{"formula": "CoFeF4", "sg": "P21/c", "xc": "r2SCAN+U and HSE06", "static k value": 6.2}
{"formula": "K2AgSb", "sg": "Cmcm", "xc": "r2SCAN and r2SCAN+rVV10", "static k value": 10.4}
{"formula": "Zn₂SiO₄", "sg": "#148", "xc": "r2SCAN", "static k value": 6.9, "observed": "static permittivity = 6.5 (willemite, ceramic, at microwave frequency)"}
{"formula": "α-Mo₂ZrO₈", "xc": "r2SCAN and r2SCAN+rVV10", "remark": "has imaginary modes", "static k value": 12.5}
{"formula": "LaYS2F2", "sg": "P4mm", "xc": "r2SCAN", "static k value": 18.0}
{"formula": "bixbyite-type Tm₂S₃", "xc": "r2SCAN", "static k value": 12.2}
{"formula": "BiSF", "sg": "#62", "xc": "r2SCAN and r2SCAN+rVV10", "static k value": 105.0}
{"formula": "Al₂Si₂O₉H₄", "sg": "#1", "xc": "r2SCAN and r2SCAN+rVV10", "static k value": 5.7, "observed": "static permittivity = 9.1 (kaolinite, at 50 Hz)"}
{"formula": "RuGaO₄", "sg": "#14", "xc": "r2SCAN and PBEsol+U", "static k value": 30.2}
{"formula": "ZnMnO₅P", "sg": "#15", "xc": "r2SCAN+U and HSE06", "static k value": 12.5}
{"formula": "CdAg₂SiS₄", "sg": "#121", "xc": "r2SCAN", "static k value": 8.9}
{"formula": "Co₂Mg₃O₇", "sg": "#36", "xc": "r2SCAN+U and HSE06", "static k value": 16.5}
{"formula": "BiSeCl", "sg": "Pnma", "xc": "r2SCAN and r2SCAN+rVV10", "static k value": 34.0}
{"formula": "Al₂SrTeO₆", "sg": "#15", "xc": "r2SCAN", "static k value": 8.3}
{"formula": "AuK₃Se₂", "sg": "#167", "xc": "r2SCAN and r2SCAN+rVV10", "static k value": 6.2}
{"formula": "Al₂TeS₂", "sg": "#109", "xc": "r2SCAN and r2SCAN+rVV10", "static k value": 7.5}